{"formula": "reaction Ru(hfac)2(CO)2* → Ru(CF3C(O)CC(CF3)O)(hfac)(CO)2* + H* on Ru(0001) precovered with 5.0 H per nm²", "case": "1.59 nm² cell, hfac: hexafluoroacetylacetonate", "xc": "rev-vdW-DF2", "remark": "this method missed its lab check on clean surfaces' barriers; the search may have missed a lower arrangement of the layer; any barrier to entering the layer is left out", "transition-state energy relative to the gas-phase reactant [eV]": -2.21}
{"formula": "reaction HCOOH* → HCO* + OH* on Rh(111) precovered with 1.9 (EtCp) per nm²", "case": "1.57 nm² cell", "xc": "rev-vdW-DF2", "remark": "this method missed its lab check on clean surfaces' barriers; any barrier to entering the layer is left out", "transition-state energy relative to the gas-phase reactant [eV]": -0.25}
{"formula": "CH3OH* dissociation to CH3O* + H* on PF3/Mo(110) with 3.6 PF3 species/nm²", "case": "1.12 nm² cell", "xc": "optB88-vdW//rev-vdW-DF2", "remark": "the same calculation in rev-vdW-DF2 missed its lab check on clean surfaces' barriers; any barrier to entering the layer is left out", "transition-state energy relative to the gas-phase reactant [eV]": -0.80}
{"formula": "CH3CH(CH3)OH(ads) → CH3C(CH3)OH(ads) + H(ads) on Me-amd-precovered (2.5 nm⁻²) Ir(111)", "case": "1.61 nm² cell, Me-amd: N,N'-dimethylacetamidinate", "xc": "RPBE//rev-vdW-DF2", "remark": "any barrier to entering the layer is left out", "transition-state energy relative to the gas-phase reactant [eV]": 1.93}